Crystal & System & Functional & Remark & NQCC C_Q for ¹⁷O [MHz] \\
\hline
a-In–Ga–Zn–O with cation ratio In:Ga:Zn = 10:1:1 & O atom (bonded to 4 In; 3.48 Å from the defect) at interstitial H (charge -1; as a hydroxyl; nearest metals In at 2.6 Å, In at 2.6 Å, In at 2.7 Å, In at 2.8 Å and In at 3.1 Å) & LAK on r2SCAN geometries & such values missed their lab check; a learned potential made the glass; it may ionize in a larger cell; metals trap two of the electrons, and in HSE06 such forms are almost never as stable as charge +1 & 1.57 \\